Computed values

| Formula | Symmetry | Method | Density of states N(E) averaged over approximately EF ± 0.2 eV [states/eV per atom] | Average vF [10⁵ m/s] |
|---|---|---|---|---|
| RuIr | P4/mmm | PW91 | 0.949 | 6.785 |